Computed values

formula & space group & system & theory & net magnetization [μ_B/atom] \\
\hline
Ta4Cr & I4/m & (100) surface, 3.6 Å film & HSE06 hybrid DFT & 0.97 \\
Cs2UBr6 & Fm-3m & (111) surface, 6.4 Å film & rVV10+U & 0.22 \\
PrCd$_2$ & - & (10-10)-cut slab, thickness ≈ 9 Å, In substituted for the outermost Cd & MGGAC & 1.00 \\
CrTi$_2$NbN$_4$ & P2/m, No. 10 & - & r2SCAN-L & 0.25 \\